First-principles data

C on O's site next to Hf on Zr's site in monoclinic ZrO2 in P21/c (charge +1, spin 1/2, on the O site with 3 Zr at a mean 2.09 Å, about C1 symmetry, nucleus: O with 3 Zr at 2.05 to 2.15 Å, 2.75 Å from the atom with the most spin) was studied in DD-PBE0 on HSE06 geometries (remark: the sign means little, as η is near 1), where its quadrupolar coupling constant χ of oxygen-17 equals 0.49 MHz. Within r²SCAN on HSE06 geometries, the Re_Ti defect in tetragonal strontium titanium trioxide in I4/mcm (charge +1, spin 1, about C1 symmetry, nucleus: O with 2 Ti at 1.88 to 2.03 Å and 2 Sr at 2.74 Å, 4.37 Å from the atom with the most spin, mean of 2 alike) (remark: some of the distortion may be the host's own) is found to have a quadrupolar coupling constant χ of oxygen-17 of -0.77 MHz and a spin density integrated over the atom's Voronoi cell of 0.007 electrons. Ni on Hf's site in HfSiO4 in I41/amd (charge 0, spin 1, about C1 symmetry, nucleus: O with 1 Si at 1.63 Å, 1 Hf at 2.06 Å and 1 Ni at 2.14 Å, 2.14 Å from the atom with the most spin) was studied in PBEsol on HSE06 geometries (remark: the sign means little, as η is near 1), where its quadrupolar coupling constant χ of oxygen-17 equals 3.36 MHz. Within r²SCAN on HSE06 geometries, Hf_Y–H_i in bixbyite yttrium sesquioxide (charge +1, spin 1/2, on the Y site with 6 O at a mean 2.28 Å, about C1 symmetry, nucleus: O with 4 Y at 2.26 to 2.33 Å and 1 H at 2.42 Å, 2.42 Å from the atom with the most spin) (remark: this charge is never the stable one) is found to have a quadrupolar coupling constant χ of oxygen-17 of -1.33 MHz and a spin density integrated over the atom's Voronoi cell of 0.087 electrons.